Task: estimate the r2SCAN meta-GGA result for Cu6SnSb (Fm-3m) (on the lattice of Rh6SnSb).
Answer: density of states within about 0.2 eV of the Fermi energy 0.283 states/eV per atom

Task: estimate the DFT-LDA result for AsCu₃ (Pm3̄m, No. 221) (at 3 GPa).
Answer: density of states within about 0.2 eV of the Fermi energy 0.266 states/eV per atom

Task: estimate the HSE06 hybrid DFT result for MoTa₂Se₄Te₂ (P3m1, No. 156) (-1.2% uniaxial strain along [11-20]).
Answer: density of states within about 0.2 eV of the Fermi energy 0.554 states/eV per atom

Q: What does DFT-LDA give for SnPbIn₂Rb₂ (P4mm, No. 99) (remark: doubtful)?
A: The density of states within about 0.2 eV of the Fermi energy is 0.188 states/eV per atom.